Calculated properties

Compound & Space group & Method & Remark & top zone-centre optical mode [cm-1] \\
\hline
orthorhombic Al4GeO4 & Cmc21, #36 & SevenNet-l3i5 (machine-learned potential) & without LO-TO splitting & 792 \\